Simulation summary

crystal & symmetry & case & method & remark & bulk resistivity at room temperature [μΩ·cm] & experiment \\
\hline
HfRhCuSi2 & I-4m2 & - & GGA-PBEsol & - & 31.2 & - \\
AlNi$_{2}$Ti & P4/mmm, no. 123 & - & GGA-PBEsol & - & 58.5 & - \\
ZrZnGa2 & P4/mmm & - & GGA-PBEsol & - & 7.4 & - \\
InCu$_{2}$Pt & P4/mmm, no. 123 & - & GGA-PBEsol & - & 9.2 & - \\
ZnPt$_{3}$V$_{2}$ & P4/mmm, no. 123 & - & GGA-PBEsol & - & 15.8 & - \\
AlZnAuSc & F$\bar{4}$3m, no. 216 & - & r²SCAN & doubtful: two programs disagree under PBEsol & 25.2 & - \\
Y$_{2}$SiSe & P4/mmm, no. 123 & on the lattice of Sc2SiSe & GGA-PBEsol & - & 13.3 & - \\
GaZnTiAl & Pmmm, no. 47 & - & r²SCAN & - & 7.2 & - \\
Ti3HfAl8 & P3m1 & - & GGA-PBEsol & doubtful & 37.5 & - \\
NbTa2W3 & P2/m & - & r²SCAN & - & 8.6 & - \\
InRuMg$_{2}$ & Imm2, no. 44 & - & r²SCAN & - & 33.3 & - \\
Sc$_{2}$PSe & P4/mmm, no. 123 & on the lattice of Sc2AsSe & r²SCAN & - & 22.2 & - \\
In$_{3}$Ti$_{4}$ & P6/mmm, no. 191 & - & r²SCAN & - & 25.6 & - \\
Ga$_{6}$NiCa & P4/mmm, no. 123 & on the lattice of CaAuGa6 & r²SCAN & - & 20.8 & - \\
Ni$_{2}$PtPdGe$_{2}$ & P4mm, no. 99 & - & GGA-PBEsol & - & 14.6 & - \\
AgZn$_{3}$ & P$\bar{6}$m2, no. 187 & - & GGA-PBEsol & - & 6.0 & - \\
Ta & Im$\bar{3}$m, no. 229 & - & r²SCAN & - & 14.4 & resistivity 12.45 μΩ cm (bcc, 298 K) \\
SnRh$_{5}$ & R32, no. 155 & - & GGA-PBEsol & - & 57.9 & - \\
AgZnZr$_{6}$ & Pm$\bar{3}$, no. 200 & - & r²SCAN & - & 72.6 & - \\
NbTa$_{2}$TiC$_{4}$ & Pmm2, no. 25 & - & r²SCAN & - & 21.4 & - \\
MoNbTa & Imma, no. 74 & - & r²SCAN & - & 16.9 & - \\
CuNiTe & F$\bar{4}$3m, no. 216 & - & GGA-PBEsol & - & 16.6 & - \\
CaScPt2Al & I-4m2 & - & GGA-PBEsol & - & 22.2 & - \\
InZnTiZr & P4mm, no. 99 & - & r²SCAN & - & 51.4 & - \\
ordered W$_{0.5}$Mo$_{2.5}$Nb & I4/mmm, no. 139 & - & GGA-PBEsol & - & 4.6 & - \\
CdRhHf$_{4}$ & P4/mmm, no. 123 & - & GGA-PBEsol & - & 34.5 & - \\
CdPd & P4/mmm, no. 123 & - & GGA-PBEsol & - & 3.1 & - \\
Sc$_{2}$SbTe & P4/mmm, no. 123 & - & GGA-PBEsol & - & 25.2 & - \\
AgPd & P$\bar{6}$m2, no. 187 & - & GGA-PBEsol & - & 3.4 & - \\
In$_{4}$N$_{3}$As & Pmm2, no. 25 & - & GGA-PBEsol & doubtful & 180.0 & - \\
W$_{5}$TiSb$_{2}$ & P$\bar{4}$m2, no. 115 & - & GGA-PBEsol & - & 23.8 & - \\
Ta3Mo2 & R-3m & - & r²SCAN & - & 12.6 & - \\